Calculated properties

the reaction CH2CO* → CH2C* + O* on Mo(111) | rev-vdW-DF2 (remark: not checked against measurements) | surface reaction energy ΔE, each adsorbate in its own cell -1.15 eV
elementary step *Si(CH3)2(OC(CH3)(CHC(CH3)(O))) → *Si(CH3)(OC(CH3)(CHC(CH3)(O))) + *CH3 over Ru(0001) | optB88-vdW//rev-vdW-DF2 (remark: not checked against measurements) | surface reaction energy ΔE, each adsorbate in its own cell -0.34 eV